DFT results

| Crystal | Space group | Functional | Remark | Energy of mixing from Ni4Ag5 and Pt4Ag5 in the I4/mmm structure [meV/atom] |
|---|---|---|---|---|
| orthorhombic Ag5Pt2Ni2 | Immm | HSE06 | doubtful: it includes the strain energy of another functional's geometry | -111.8 |